DFT results

Task: estimate the HSE06 result for Na₃LaB₂S₆ (space group P2₁/c).
Answer: formation energy -1.24 eV/atom

Task: estimate the r2SCAN+rVV10 result for AlHCl₂ (space group Immm).
Answer: bulk modulus 31 GPa

Task: estimate the PBEsol result for Ba₄Bi₃HgO₁₂ (space group R3̄c).
Answer: calculated band gap 0.00 eV

Q: What does an index that was given by hand give for Ge₂As₂S₇ (space group Pna2₁) (gap: HSE06, wavelength: 193, period: 100, width: 30, height: 150) (remark: with an index that was given by hand)?
A: The wire-grid extinction ratio at 193 nm is 38.5 dB, the wire-grid transmittance at 193 nm is 29 %, the film's refractive index n at 193 nm is 2.10 and the film's extinction coefficient k at 193 nm is 1.17.

Task: estimate the phonons at Γ and the response to a field (r2SCAN) result for BaZn₂As₂ (space group P3̄m1) (temperature: 600, bands: hse06, carriers: electrons, doping: 19).
Answer: static permittivity, as AMSET was given it 20.8 and polar phonon's effective energy 24 meV

Task: estimate the HSE06 result for Cs₂P₄O₁₁ (space group P2₁2₁2).
Answer: calculated band gap 6.60 eV

Task: estimate the r2SCAN+rVV10 result for CaCu₂Si₂ (space group I4/mmm).
Answer: density 4.66 g/cm³, energy above competing phases -35 meV/atom, cohesive energy 4.46 eV/atom and states at Fermi level 0.29 per eV per atom

Q: What does r²SCAN give for Cs₂NaP₃O₉ (space group P2₁3)?
A: The formation energy is -2.42 eV/atom.